[r²SCAN] H at an interstitial site in amorphous In-W-Zn oxide (In:W:Zn = 3:1:2 at. ratio), avg. over O positions bonded to 4 In (remark: a learned potential made the glass; not checked against measurements): energy relative to the average O site (charge +1) = 0.01 eV